anatase-structured TiO2–GeO2 ordered as a (001) superlattice, alternating 1 and 1 cation layers, stress-free, space group I-4m2, axes of the ideal anatase cell with a ≤ b / PBEsol on r²SCAN+rVV10 geometries (remark: not checked against measurements) / average a-axis dynamical effective charge of germanium 4.19 e / avg. Ge Born effective charge (BEC, bb component) 4.19 e / mean Z*_cc(Ge) 4.40 e / average a-axis dynamical effective charge of titanium 5.92 e / avg. Ti Born effective charge (BEC, bb component) 5.92 e / mean Z*_cc(Ti) 4.96 e
clean Co(0001), band of the antisymmetric deformation of CH3 bonded to C (2 modes per cell) at the reacting site after the step EtSH → SEt* + H* (EtSH dissociates at a bond to H), simulation cell of 0.8 nm² / r²SCAN+rVV10 (remark: not checked against measurements; the product may have lower forms) / infrared intensity per cell for polarization perpendicular to the surface 1.6 km/mol
bond-breaking step that turns adsorbed CH3CN into adsorbed CH2CN plus hydrogen adatom on Co/Si-terminated CoSi(100) / r²SCAN+rVV10//rev-vdW-DF2 (remark: not checked against measurements; the slab's lower magnetic state isn't used) / reaction energy with each species adsorbed separately 0.59 eV
reaction [Al(OH)2(H2O)3]⁺(aq) ⇌ [Al(OH)3(H2O)2](aq) + H⁺(aq) / DLPNO-CCSD(T)/CBS//B3LYP-D4 plus ωB97M-V/SMD solvation with no outer waters and a literature proton hydration energy (remark: the same calculation in ωB97M-V/SMD missed its lab check; the method's mean absolute error on like measurements is 4.4 log units) / pK_a at 25 °C 2.6
InGaZnO4 (amorphous), O atom (bonded to 1 Ga and 2 Zn at 1.83 to 1.93 Å), melt-quench model no. 6, without defects / HSE06 on r²SCAN geometries (remark: such values missed their lab check; a learned potential made the glass) / ¹⁷O quadrupole coupling constant (C_Q) 2.85 MHz
bond scission of adsorbed SiHF that gives SiH* and F* on tungsten (110) / rev-vdW-DF2 (remark: this method missed its lab check) / forward barrier E_a,fwd, referenced to the adsorbed reactant 0.81 eV
gas-phase reaction LaCl2(NEtMe) → LaCl2 + NEtMe / CCSD(T)//PBE0-D3(BJ) (remark: not checked against measurements) / DH_298 (bond dissociation enthalpy) 369.8 kJ/mol
CuAl2 (I4/mcm, tetragonal), Re(Cu) defect / r²SCAN + defect scattering theory (remark: not checked against measurements) / Tr(Δρ_0)/(3c) (c → 0) 14.9 μΩ cm per at.% / Δρ_0,a/c in the dilute limit 15.0 μΩ cm per at.% / residual resistivity increase per at.% of defects along [001], dilute limit 14.6 μΩ cm per at.%
amorphous In-Ga-Zn oxide (In:Ga:Zn = 3:1:2), In atom (with a share of the trapped electrons; neighbours O at 2.05, 2.08, 2.27, 2.33 and 2.59 Å; nearest metal In at 2.82 Å; 3.59 Å from the defect) at interstitial H (charge -1; as a hydroxyl; nearest metals Zn at 2.2 Å, In at 2.5 Å, In at 2.7 Å, Ga at 3.3 Å and Ga at 3.3 Å) / HSE06 ΔSCF on r²SCAN geometries (remark: not checked against measurements; a learned potential made the glass; the structure isn't a minimum in HSE06; it may ionize in a larger cell; metals trap two of the electrons, and in HSE06 such forms are almost never as stable as charge +1; includes a lasting rearrangement of the glass; without the cell's charged background, about 0.2 eV higher per unit of positive charge) / In 3d core-level binding energy shift relative to the In average in the defect-free film -0.22 eV
WSi2 (I4/mmm, tetragonal), Mo solute, chemical potentials bounded by the elemental phases or spontaneous vacancy formation, competing compounds not considered / DFT (r2SCAN) (remark: not checked against measurements; may not be converged with the cell's size; this route is in doubt) / activation energy for interstitial diffusion at equilibrium under W-rich conditions, referenced to the most stable site 10.19 eV / activation energy for interstitial diffusion at equilibrium under Si-rich conditions, referenced to the most stable site 11.13 eV
product complex of the gas-phase oxygen transfer Ru(PhEt) + N2O → RuO(PhEt) + N2, triplet; PhEt: ethylbenzene / ωB97M-V//ωB97X-D3(BJ) (ωB97X-V for some structures) (remark: not checked against measurements) / enthalpy at 298 K with respect to the infinitely separated reactants -296.0 kJ/mol
O-covered Pt(111) (0.9 O atoms per nm² on the terrace), etch step *Pt + *O → PtO(g) (the Pt is an adatom, and takes O from the terrace), cell area 1.07 nm² / RPBE//r²SCAN+rVV10 (remark: not checked against measurements; its electronic state is in doubt; the open-shell product is less sure) / ΔE_rxn including desorption of the products 2.32 eV / product desorption energy from the most stable adsorption geometry found 3.05 eV
perovskite-phase GdScO3, (001) film, -1% epitaxial strain, P21/m phase, pseudocubic a ≤ b, monodomain, at constant strain and T = 0 K / DFT (PBEsol) (remark: not checked against measurements) / lowest principal static dielectric constant 21.6 / second-largest eigenvalue of the total (electronic + ionic) dielectric tensor 26.9 / largest principal static dielectric constant 27.7
gas-phase reaction SnMe2(NH2)2 → SnMe2(NH2) + NH2 / ωB97M-V//PBE0-D3(BJ) (remark: not checked against measurements) / DH_298 (bond dissociation enthalpy) 316.5 kJ/mol / Gibbs free energy change of the reaction at 298 K and 1 bar 269 kJ/mol / Gibbs free energy change of the reaction at 500 K and 1 bar 235 kJ/mol / Gibbs free energy change of the reaction at 700 K and 1 bar 203 kJ/mol
Co native oxide surface model: wurtzite CoO(0001), 5.7 OH/nm², all bridging, tetrakis(ethylmethylamido)hafnium adsorbed, 10 Pa gas pressure, 1.40 nm² cell / transition-state theory on rev-vdW-DF2//r²SCAN+rVV10 (remark: not checked against measurements; includes a rearrangement of the surface; this method nearly closes the oxide's gap) / log10 θ_eq of the intact molecule at 250 °C, neglecting reactions -3.3
Ru(0001) with 25% of its top-layer atoms replaced by Pb / RPBE (remark: the added element's arrangement is assumed) / workfunction 4.00 eV
clean Mo(110), Ge atom (in GeH; bonded to H, and to 4 Mo of the surface) of reacted GeH4 (split into GeH (on Mo) and 3 × H (on Mo)), 0.89 nm⁻² coverage / r²SCAN ΔSCF on r²SCAN+rVV10 geometries (remark: not checked against measurements; a 3p hole stands in for the 3d one; other products may be lower) / work-function-corrected Ge 3d5/2 binding energy shift vs. Ge with 4 bonded H neighbours in GeH4 vapour (Φ of the adsorbate-free surface added) -3.83 eV / initial-state contribution to ΔCEBE(Ge 3d5/2) w.r.t. Ge bonded to 4 H in an isolated GeH4 molecule, with the work function φ of the adsorbate-free slab added 0.07 eV / screening contribution ΔE_scr to the Ge 3d5/2 XPS shift from Ge with 4 H nearest neighbours in GeH4 vapour, after adding the surface's pre-adsorption work function -3.90 eV
adsorbed TaCl5 on clean TiN(100), 0.86 intact molecules per nm² / rev-vdW-DF2 (remark: the same calculation in r2SCAN+rVV10 missed its lab check) / adsorption energy (negative if bound) -4.09 eV
hydroxylated α-cristobalite SiO2(101) with 4.9 single silanols per nm², etch step (*O)2(*S)SiF + HF(g) + H2O(g) → (*O)(*S)SiF2 + *OH + H2O(g) (HF breaking the Si-O back bond, with H2O as the proton's relay; S in place of one of the site's O neighbours), cell area 1.63 nm² / transition-state theory on RPBE//r²SCAN+rVV10 (remark: r2SCAN+rVV10 missed its lab check on barriers; the products lie above the transition state) / log10 of the rate coefficient in s⁻¹ for crossing the activation barrier from the adsorbed state, 25 °C -14.0 / log10 of the rate coefficient in s⁻¹ for crossing the activation barrier from the adsorbed state, 250 °C -3.1 / log10 of the rate coefficient in s⁻¹ for crossing the activation barrier from the adsorbed state, 600 °C 2.7
vacancy-compensated La-doped HfO2 (monoclinic, P21/c) with 6.25% La on cation sites and 1.56% vacancies on O sites, stress-free, Hf30La2O63 SQS supercell, one configuration / r²SCAN+rVV10 / lattice angle β 98.7 ° / cell volume divided by the number of cation sites 34.78 Å³
reaction 2 Ni(CH2CHCH2)Cp(g) + SiHCl3(g) + 3 H2(g) → Ni2Si(s) + 2 CpH(g) + 2 CH3CHCH2(g) + 3 HCl(g) / ωB97M(2) with measured sublimation enthalpies and rev-vdW-DF2's formation energy of the solid (remark: the same calculation in ωB97M-V missed its lab check) / enthalpy change of the reaction at 298 K 1.44 eV
Ge(100)-p(2×2) (bare surface, buckled dimers), reaction PCl3 → PCl2* + Cl*, supercell area of 1.28 nm² / r²SCAN+rVV10 / d_TS(P–Ge) of the bond formed in the reaction 2.90 Å / d_TS(Cl–Ge) of the bond formed in the reaction 3.06 Å / d_TS(P–Cl) of the bond cleaved in the reaction 2.17 Å / lower bound on the imaginary frequency of the transition state 48 cm⁻¹ / ΔZPE‡ relative to the separated reactants 0.00 eV
wurtzite GaN alloyed with Sc at 12.5% of the cation sites, zero external stress, single Ga42Sc6N48 SQS cell, concerted ferroelectric switching via layered hexagonal geometry / DFT (LDA) / half of the polarisation reversal 2P_s along the c-axis 130.9 μC cm⁻²
gas-phase dissociation ZrCl2(NEtMe) → ZrCl2 + NEtMe / ωB97M-V//ωB97X-D3(BJ) (remark: not checked against measurements) / BDE(0 K) 4.07 eV
gas-phase ion-pair formation e⁻ + ZnCl(OMe) → Zn(OMe)⁺ + Cl⁻ + e⁻ / CCSD(T)//ωB97X-D3(BJ) (remark: not checked against measurements) / thermodynamic threshold energy at 0 K 9.34 eV
beta-Si3N4, H(i)–P(Si) complex, net magnetization 0 μB (q = +2), 1 μB (q = +1), metastable geometry for q = +2 / hybrid DFT (HSE06) (remark: a lower electronic state was found; it has rearranged away from the named sites; one charge is never the lowest (negative U); the pair isn't bound at some charges; from an extrapolated curve; such values missed their lab check) / relaxation energy in charge state +1, from the equilibrium geometry of charge state +2 2.69 eV
orthorhombic NiSi (Pnma, orthorhombic), Va(Ni)–Ge(Ni) complex, most stable configuration on the diffusion path / DFT (PBEsol) (remark: a rival form or path lies close; not checked against measurements) / trace of the relaxation volume tensor 2.4 Å³
gaseous Sc(SiHCl2)Cl2 / ωB97X-D3(BJ) / permanent electric dipole moment (μ) 1.93 D
NiSi2 (Fm-3m), (331) surface, outer planes as cut: Ni/Si/Si/Ni at depths of 0.0/0.3/0.9/1.2 Å / r²SCAN+rVV10//rev-vdW-DF2 (remark: not checked against measurements) / surface energy σ (at mid-range chemical potentials) 1.80 J/m^2
C (Fd-3m, cubic), under uniaxial strain perpendicular to (110), in-plane lattice parameters fixed / DFT (r2SCAN) / initial uniaxial-strain modulus 1209 GPa
4H-SiC, S(Si) defect, lowest-energy configuration for each charge state / hybrid DFT (HSE06) (remark: the same atoms are lower as another defect; a charge isn't stable at this strain; not checked against measurements) / E_form(ε_biax = -2%) − E_form(ε_biax = 0), (001) plane, q = +1, E_F = E_V 223 meV
amorphous In-Ga-Zn-O (In:Ga:Zn = 3:2:1), O atom (bonded to 4 In; 3.96 Å from the defect) at an O vacancy holding one H (charge -1; as H on metal; the missing O was bonded to 2 In, 1 Ga and 1 Zn; nearest metals Ga at 2.1 Å, In at 2.1 Å, Zn at 2.4 Å, In at 2.5 Å and In at 3.6 Å) / LAK on r²SCAN geometries (remark: such values missed their lab check; a learned potential made the glass; metals trap two of the electrons, and in HSE06 such forms are almost never as stable as charge +1; includes a lasting rearrangement of the glass) / ¹⁷O quadrupole coupling constant (C_Q) -1.98 MHz